First-principles data

HfZrO4 (space group Pc), Cu on Hf's site, net spin 4 μB at charge +1 and 3 μB at charge 0; DFT-r2SCAN (remark: one charge is never the lowest (negative U); the same atoms are lower as another defect; the spin is unsure; one charge would lose its carrier to a band; such values missed their lab check); accepting-mode phonon energy ħΩ for charge state +1, along the +1/0 configuration coordinate: 20 meV; Franck–Condon energy E$_{FC}$ in final charge state 0, from the ground-state geometry of initial charge state +1: 0.62 eV; Huang–Rhys factor in charge state 0, starting from the geometry of charge state +1: 16; accepting-mode phonon energy ħΩ for charge state 0, along the +1/0 configuration coordinate: 27 meV; spectral width of the emission at T = 0 K (e⁻ capture, initial q = +1): 0.43 eV
alpha-quartz SiO$_{2}$ (space group P3$_{2}$21), $\mathrm{S_{O}}$, spin state with total moment 0 μB for defect charge +2 and 1 μB for defect charge +1; DFT-HSE06 (remark: it has rearranged away from the named sites; the same atoms are lower as another defect; one vibration describes it poorly; such values missed their lab check); accepting-mode phonon energy ħΩ for charge state +2, along the +2/+1 configuration coordinate: 39 meV; Huang–Rhys factor in charge state +1, starting from the geometry of charge state +2: 200; accepting-mode phonon energy ħΩ for charge state +1, along the +2/+1 configuration coordinate: 17 meV; spectral width of the emission at T = 0 K (e⁻ capture, initial q = +2): 0.77 eV
InGaZnO$_{4}$ (space group P2/m), $\mathrm{N_{i}}$, cation-ordered structure, total magnetic moment 1 μB for q = +2 and 2 μB for q = +1, metastable configuration at q = +2; DD-r²SCAN (remark: one charge is never the lowest (negative U); such values missed their lab check); accepting-mode phonon energy ħΩ for charge state +2, along the +2/+1 configuration coordinate: 28 meV; Franck–Condon energy E$_{FC}$ in final charge state +1, from the ground-state geometry of initial charge state +2: 2.00 eV; Huang–Rhys factor in charge state +1, starting from the geometry of charge state +2: 53; accepting-mode phonon energy ħΩ for charge state +1, along the +2/+1 configuration coordinate: 35 meV; spectral width of the emission at T = 0 K (e⁻ capture, initial q = +2): 0.39 eV
β-Si3N4 (space group P63/m), Si on N's site, on the N site with 3 Si neighbours at a mean 1.73 Å, net spin 1 μB at charge +2 and 0 μB at charge +1; DFT-r2SCAN (remark: one charge would lose its carrier to a band; such values missed their lab check); accepting-mode phonon energy ħΩ for charge state +2, along the +2/+1 configuration coordinate: 54 meV; Franck–Condon energy E$_{FC}$ in final charge state +1, from the ground-state geometry of initial charge state +2: 0.76 eV; Huang–Rhys factor in charge state +1, starting from the geometry of charge state +2: 10; accepting-mode phonon energy ħΩ for charge state +1, along the +2/+1 configuration coordinate: 65 meV; spectral width of the emission at T = 0 K (e⁻ capture, initial q = +2): 0.61 eV